Calculated properties

Task: estimate the PBEsol result for TiNbAl2 [Pmmm].
Answer: lowest optical phonon at the zone centre (negative if imaginary) 104.2 cm⁻¹

Q: What does PBE give for antiperovskite Mn3ZnC [Pm-3m] (opposite spins on successive (111) layers)?
A: The magnetic moment is 0.00 μB/atom.
Experiment gives Mn3ZnC (perovskite, Pm-3m) a saturation moment per atom of 0.948 μB (ferromagnetic, per Mn atom).